HfMoZr<sub>4</sub>N<sub>6</sub> (space group #6), uniaxial strain ε = -1.2% along [001] by HSE -> N(E) within ~0.4 eV of E<sub>F</sub> 0.251 states/eV per atom
CaBiSeS (space group #160) by HSE -> N(E) within ~0.2 eV of E<sub>F</sub> 0.458 states/eV per atom, average band velocity magnitude at E<sub>F</sub> 4.847 10⁵ m/s
Mn<sub>2</sub>GeBr<sub>6</sub> (space group #162) by TASK -> net spin moment 1.11 Bohr magnetons per atom
TiPtO<sub>4</sub> (space group #65) by rev-vdW-DF2 -> ΔH<sub>f</sub> -1.94 eV/atom
LiNbRuPb (space group #216) by HSE -> calculated minimum vertical band gap 1.663 eV, direction-averaged hole mass m<sub>h</sub> (harmonic mean) 0.547 m0
AlB2-type tungsten diboride by GGA-PBEsol -> density 13.08 g/cm^3, average nearest-neighbor distance ⟨d<sub>NN</sub>⟩ 1.961 Å, a 3.013 Å, c-axis length 3.319 Å, average of the 12 shortest interatomic distances from the W site 2.404 Å; vs measured: a = 3.02, c = 3.05 Å (AlB2 type); WB2 (hexagonal): density = 12.75 g/cm³
Fe<sub>6</sub>GaMg (space group #123) by r²SCAN -> net spin moment 1.89 Bohr magnetons per atom
CaIn<sub>2</sub>Te<sub>4</sub> (space group #97), biaxially strained by -1.5% in the (001) plane by revTPSS -> direction-averaged hole mass m<sub>h</sub> (harmonic mean) 0.448 m0
MgCuSTe (space group #123), P = 4.5 GPa by AM05 -> N(E) within ~0.2 eV of E<sub>F</sub> 0.384 states/eV per atom, average band velocity magnitude at E<sub>F</sub> 5.687 10⁵ m/s
Zr<sub>3</sub>TaPt<sub>4</sub>Pd<sub>8</sub> (space group #139) by r2SCAN+SOC (remark: doubtful: it includes the strain energy of another functional's geometry) -> ΔH<sub>f</sub> -0.80 eV/atom
Ti<sub>2</sub>Pd<sub>3</sub>Au<sub>4</sub> (space group #12) by PET-MAD-S 1.6 (machine-learned potential) -> atomic volume 16.0 A^3/atom
NbAl<sub>5</sub> (space group #155) by LDA -> ΔH<sub>f</sub> -0.25 eV/atom
Zr<sub>2</sub>Ir<sub>2</sub>InAl (space group #187) by GGA-PBEsol -> N(E) within ~0.2 eV of E<sub>F</sub> 0.552 states/eV per atom
Ag<sub>2</sub>Zn<sub>2</sub>F<sub>7</sub> (space group #12) by SevenNet-l3i5 (machine-learned potential) (remark: doubtful: it relaxed to a cell whose proportions differ from the given one's by over 8%) -> bulk modulus K 32 GPa
HfV<sub>2</sub>NiSi<sub>2</sub> (space group #166), constrained to the TiV<sub>2</sub>NiSi<sub>2</sub> lattice by GGA-PBEsol -> N(E) within ~0.2 eV of E<sub>F</sub> 1.034 states/eV per atom
CsPbGeO3F (space group P-6m2) by r²SCAN -> atomic volume 21.2 A^3/atom